Simulation summary

Ga4Al4As7Sb (Cm), neutral Al vacancy (site 1 of 4), 32-atom cell, from the pure elements | PBEsol (remark: doubtful) | formation energy: 3.5 eV
La$_3$Pt$_4$Ge$_4$ (Immm, orthorhombic), neutral La self-interstitial, 33-atom cell, chemical potentials of the pure elements | HSE06 (remark: doubtful: it includes the strain energy of another functional's geometry) | formation energy: 2.8 eV
Ta$_2$NbIn$_2$S$_6$ (C2, monoclinic), neutral vacancy on the In sublattice, 33-atom cell, chemical potentials of the pure elements | r2SCAN (remark: doubtful: the cells may differ in a second way, such as a distortion that only some of them made, so their differences needn't come from the stated change) | formation energy: 0.4 eV
In7GaPAs7 (P1), neutral Ga-on-As antisite (site 4 of 7), 32-atom cell, from the pure elements | PET-OMAD-S+D3(BJ) (machine-learned potential) | formation energy: 1.8 eV
Ga3Al2P2As3 (Cm), neutral As vacancy (next to 3 Al and 1 Ga), 30-atom cell, from the pure elements | r2SCAN | formation energy: 4.2 eV
AgCu6In (P-6m2), neutral Cu vacancy (site 2 of 2), 24-atom cell, from the pure elements | SevenNet-l3i5 (machine-learned potential) | formation energy: 0.6 eV
Pb$_8$SSe$_6$Te (Cmmm, orthorhombic), neutral vacancy on the Se sublattice (site 2 of 2), 32-atom cell, chemical potentials of the pure elements | HSE06 (remark: doubtful: it includes the strain energy of another functional's geometry) | formation energy: 2.5 eV
SrTcO3 (Imma), neutral Sr vacancy, 30-atom cell, from the pure elements | MACE-MPA-0 (machine-learned potential) | formation energy: 4.3 eV
MgV$_2$P$_2$O$_{10}$ (C2/m, monoclinic), neutral vacancy on the O sublattice (site 1 of 4), 30-atom cell, chemical potentials of the pure elements | PBEsol | formation energy: 4.3 eV
ordered Ga$_{0.5}$Al$_{0.5}$As (Pm, monoclinic), neutral Ga self-interstitial, 48-atom cell, chemical potentials of the pure elements | HSE06 (remark: doubtful: it includes the strain energy of another functional's geometry) | formation energy: 3.5 eV
La6NSe3S2 (C2/m), neutral La vacancy (site 2 of 2), 36-atom cell, from the pure elements | r2SCAN | formation energy: 2.5 eV
CrRu$_2$Co (P4/mmm, tetragonal), neutral vacancy on the Co sublattice, 32-atom cell, chemical potentials of the pure elements | PBEsol | formation energy: 2.7 eV
Ti6NbMoC4 (R3m), neutral H interstitial, 24-atom cell, from the pure elements | PBEsol | formation energy: -1.0 eV
Cd$_7$HgS$_6$Te$_2$ (P3m1, trigonal), neutral vacancy on the S sublattice (site 6 of 6), 48-atom cell, chemical potentials of the pure elements | optB88-vdW (remark: doubtful: it includes the strain energy of another functional's geometry) | formation energy: 2.0 eV
PdBiTe (P2$_1$3, cubic), neutral vacancy on the Te sublattice, 24-atom cell, chemical potentials of the pure elements | r2SCAN | formation energy: 1.9 eV
TiPd6Bi (P4/mmm), neutral Ti-on-Bi antisite, 32-atom cell, from the pure elements | r2SCAN | formation energy: -1.5 eV
BaSn2Te3 (Pmc21), neutral Ba vacancy, 24-atom cell, from the pure elements | MS1 (remark: doubtful: it includes the strain energy of another functional's geometry) | formation energy: 4.4 eV
Ga$_9$NAs$_8$ (P31m, trigonal), neutral vacancy on the Ga sublattice (site 1 of 4), 36-atom cell, chemical potentials of the pure elements | PET-OMat-S (machine-learned potential) | formation energy: 2.7 eV
LaPdNi$_4$ (Cmmm, orthorhombic), neutral vacancy on the Ni sublattice (11-fold site), 36-atom cell, chemical potentials of the pure elements | r2SCAN+rVV10 | formation energy: 0.9 eV
Ga2Sn2Bi (I4/mmm), neutral Bi vacancy, 25-atom cell, from the pure elements | LDA (remark: doubtful: it includes the strain energy of another functional's geometry) | formation energy: 0.4 eV
InGa$_3$P$_2$As$_2$ (P$\bar{4}$m2, tetragonal), neutral interstitial H, 32-atom cell, chemical potentials of the pure elements | r2SCAN | formation energy: 1.8 eV
Zr2MnZn (P4/mmm), neutral Zn vacancy, 32-atom cell, from the pure elements | PBEsol | formation energy: 1.3 eV
Hf$_2$ZrPd$_9$ (P4/mmm, tetragonal), neutral Zr-on-Pd antisite defect (site 3 of 4), 24-atom cell, chemical potentials of the pure elements | r2SCAN | formation energy: 2.2 eV
Ni$_2$Cu$_{13}$ (P$\bar{1}$, triclinic), neutral interstitial C, 30-atom cell, Cu-rich growth conditions | LDA (remark: doubtful: it includes the strain energy of another functional's geometry) | formation energy: 1.9 eV